First-principles data

DFT (PBE) predicts that zinc-blende CdTe (F-43m, no. 216) (+1% uniaxial strain along [111]) has an energy relative to the unstrained cell of 0.544 meV/atom and a uniaxial stress, positive in tension of 0.477 GPa.